DFT results

* 4H-SiC, F–O defect pair (F_C–Oᵢ), 4H polytype, charge 0, spin 1/2, on the quasi-cubic site of C, about Cs symmetry, nucleus: F with 2 Si at 1.77 Å, part of the defect, 1.77 Å from the atom with the most spin: r2SCAN on HSE06 geometries (remark: probably depends on the cell's size; in a test radical the isotropic part was over 25% off the all-electron value) isotropic ¹⁹F hyperfine coupling a 536 MHz, axial ¹⁹F hyperfine coupling b (A∥ = a + 2b) 9.52 MHz
* gas-phase abstraction Ir(acac)(cod) + OH → Ir(cyclo[CH2CH2CHCHCH2CHCHCH])(acac) + H2O, acac: acetylacetonate, cod: 1,5-cyclooctadiene: ωB97M-V//ωB97X-D3(BJ) (remark: this method missed its lab check on activation energies) activation enthalpy at 298 K (from separated reactants, doublet path) -16.3 kJ/mol
* amorphous indium gallium zinc oxide with an atomic ratio of In:Ga:Zn = 3:1:2, O atom (of a hydroxyl; neighbours In at 2.17 Å (which has 6 O), In at 2.19 Å (5 O); H at 0.981 Å; 0.98 Å from the defect) at interstitial H (charge -1; as a hydroxyl; nearest metals In at 2.6 Å, In at 2.7 Å, In at 3.0 Å, In at 3.0 Å and In at 3.1 Å): LAK ΔSCF on r2SCAN geometries (remark: a learned potential made the glass; the structure isn't a minimum in HSE06; it may ionize in a larger cell; metals trap two of the electrons, and in HSE06 such forms are almost never as stable as charge +1; includes a lasting rearrangement of the glass; without the cell's charged background, about 0.2 eV higher per unit of positive charge) core-level O 1s binding-energy shift (relative to its element's mean in the defect-free film) 1.20 eV
* missing O atom with H added, near the boundary of amorphous SiO₂ on amorphous InGaZnO₄ (model 2), within non-crystalline InGaZnO₄, 0.5 Å from interface no. 2: HISS (remark: one site in one model; not checked against measurements) binding energy (positive if bound) relative to a free H atom (charge +1 before and after) 4.22 eV
* the reaction Ti(CH3CH(CH3)O)4(NH)* → Ti(CH3CH(CH3)OH)(CH3CH(CH3)O)3N* on N/Ti-terminated TiN(100): harmonic transition-state theory on r2SCAN+rVV10//rev-vdW-DF2 (remark: the same calculation in rev-vdW-DF2 missed its lab check on barriers) log10 of the forward rate constant in s⁻¹ (200 °C) -2.4, log10 of the forward rate constant in s⁻¹ (300 °C) 0.2, log10 of the forward rate constant in s⁻¹ (400 °C) 2.0, log10 of the backward rate constant in s⁻¹ (300 °C) 12.1
* amorphous gallium zinc oxide (1:5 Ga:Zn) with one O replaced by N, fourfold O site in the pristine host, with Ga at 1.82 Å and Zn at 1.94, 2.07 and 2.11 Å: r2SCAN meta-GGA (remark: a learned potential made the glass; not checked against measurements, and a related check on crystals missed; the RPA puts such levels lower in energy; one site in one model; includes a lasting rearrangement of the glass) transition level below conduction band (+1/-1) 0.66 eV
* hydroxylated monoclinic ZrO₂(-111) with 4.5 bridging OH nm⁻², reaction O-[C4H12NSi]* + MoO2Cl2 → O-MoOCl2(O[C4H12NSi])* at a full inhibitor layer of bis(dimethylamino)dimethylsilane (bound by SiMe2(NMe2)2 + H* → SiC4H12N* + C2H7N; 2.3 per nm²), less one molecule per cell,, supercell area 1.33 nm², p_gas = 10 Pa: transition-state theory on optB88-vdW//r2SCAN+rVV10 (remark: not checked against measurements; with estimated vibrations) log10 of the rate constant of the reaction from the adsorbed state in s⁻¹ (400 °C) -10.2
* one Ru atom on free-standing monolayer 1H-MoS2 with three empty S columns about one ring: rev-vdW-DF2 on r2SCAN+rVV10 geometries (remark: the same calculation in r2SCAN+rVV10 missed its lab check) binding energy (at its deepest site, against the free atom, positive if bound) 6.55 eV, energy relative to the free atom (at the transition state for passing through) -5.62 eV, energy relative to an adatom on the pristine sheet (at its deepest site) -3.36 eV, energy relative to an adatom on the pristine sheet (at the transition state for passing through) -2.43 eV
* step in which adsorbed C₂H₄ and adsorbed O react to give adsorbed CH₂CH and adsorbed OH on Pt(111): r2SCAN+rVV10//rev-vdW-DF2 (remark: the same calculation in rev-vdW-DF2 missed its lab check) activation barrier from the separately adsorbed reactants 1.51 eV
* InGaZnO₄ in the amorphous phase, In atom (neighbours O at 2.06, 2.12, 2.13 and 2.19 Å; H at 1.86 Å; nearest metal In at 3.16 Å; 1.86 Å from the defect) at interstitial H (charge -1; as H on metal; nearest metals In at 1.9 Å, In at 2.2 Å, Ga at 2.6 Å, Ga at 2.6 Å and Zn at 2.8 Å): r2SCAN meta-GGA (remark: not checked against measurements; a learned potential made the glass; usually not the lowest form at this charge; without the cell's charged background, about 0.2 eV higher per unit of positive charge; with the core hole its sign may differ) initial-state In 1s binding-energy shift (relative to its element's mean in the defect-free film) -0.12 eV, initial-state In 1s binding-energy shift (relative to the same atom without the defect) -0.21 eV
* IrF₅ adsorbed on the Al/Ir-terminated IrAl(110) surface: rev-vdW-DF2 (remark: some starts fell apart, so it may be short-lived) zero-point energy change on adsorption 0.02 eV, net Bader charge on the adsorbate -2.15 e, work function change on adsorption (one adsorbate per 1.02 nm²) 1.42 eV, highest harmonic wavenumber of the adsorbate 538 cm-1
* SiCl₃⁻ formation through loss of neutral SiHCl₂ in DEA to gaseous Si₂HCl₅, parent molecule: pentachlorodisilane: CCSD(T)//ωB97X-D3(BJ) (remark: not checked against measurements) thermochemical threshold energy at 0 K 0.41 eV